Q: What does r2SCAN+rVV10 on rescaled rev-vdW-DF2 geometries give for Zr_Ni in FM Ni(100) (site depth 3.4 Å) (remark: the same calculation in rev-vdW-DF2 missed its lab check on pure metals)?
A: The Zr_Ni defect formation energy (μ_Zr from solid Zr, μ_Ni from ferromagnetic bulk Ni) is -0.46 eV and the ΔE_seg (this site minus the equivalent site at 5.2 Å depth) is 0.04 eV.

Task: estimate the BEEF-vdW on rescaled rev-vdW-DF2 geometries result for H_Al in Al3Ti(110) (Al termination, depth 4.0 Å) (H at the side of the vacancy, vacancy formation included) (remark: the same calculation in rev-vdW-DF2 missed its lab check on pure metals).
Answer: E_f(H_Al) with μ_H = ½ E(H2, g) and μ_Al from bulk Al 2.19 eV